Simulation summary

formula  case  theory  remark  dopant segregation energy from the center of the film (negative when segregation is favored) [eV per Ti]
vacuum-separated ZrO2 (111) slab containing 6 cation layers and constructed from the monoclinic structure (space group P21/c)  unpassivated slab, 1 Ti in place of Zr per 49 Å² in-plane cell, dopants in the surface cation plane  r²SCAN+rVV10  this method missed its lab check  -0.260